First-principles data

compound & case & functional & remark & ground-state q$_{Bader}$(Hf) [e] \\
\hline
bare monoclinic HfO2(001) & surface Hf atom (bonded to 4 O, and to N of the adsorbate; 0.8 Å below the adsorbate-free surface's top heavy atom) beside intact adsorbed HfCp(NMe2)3, coverage 0.95 per nm² & r²SCAN on r²SCAN+rVV10 geometries & the surface is metastable, as it has a lower form; partly dissociated, with a bond stretched by over 18%; a bond of the surface opens & 2.54 \\